Computed values

crystal	space group	functional	result
Au7Ba2As	P-4m2	r2SCAN	nearest-neighbour bond length d(Au–As) 2.67 Å; Au–Au nearest-neighbor distance 2.67 Å; nearest-neighbour bond length d(Ba–Au) 3.53 Å
AlSrGe	P-6m2	r2SCAN	wavelength of the reflectance dip 680 nm; minimum reflectance of the dip 28 %
Sc4AsTe4	C2/m	r2SCAN+rVV10	real relative permittivity (n² − k²) at 633 nm 11; ε_2 at 633 nm 10
BiCa2Rb3O6	C2/m	r2SCAN	effective hole mass 7° away from the [101] direction 2.8 m0; m_h* along [10−1] 3.8 m0; b-axis hole mass m_h,b 4.2 m0